Computed values

At the r²SCAN level, intermetallic Mg₃TiNi₂ in #227 shows a ratio of the second-greatest to the greatest of the three principal plasma energies of 1, a share of sunlight that a flat surface absorbs of 40 %, a transmittance of daylight through a film 200 nm thick of 0.00 %, a plasmonic quality −ε1/ε2 at 555 nm of 0.02, a reflectance at 555 nm of 61 % and a contrast of the reflectance between polarisations at 555 nm of 0 points.

At the r²SCAN level, vanadium gallium nitride (V₃Ga₂N) in #213 shows a shear modulus of 122 GPa and a Young's modulus of 309 GPa.

At the an optimally tuned hybrid (PBE-based) level, SnCaGeO₅ in #15 shows a tuned share of exact exchange at short range of 27.0 % and a spread of the Wannier function that it's tuned on of 0.93 Å².

At the r²SCAN+rVV10 level, niobium selenide (Nb₂Se₃) in #11 shows a shear modulus of 48 GPa and a Young's modulus of 120 GPa.